Computed values

SiO2 (silicon(IV) oxide) (space group C2/m, monoclinic)
functional: rVV10
remark: doubtful: it includes the strain energy of another functional's geometry
heat of formation: -2.8 eV/atom
experiment: SiO2 (phase not stated): formation enthalpy -910.9 kJ/mol (298 K)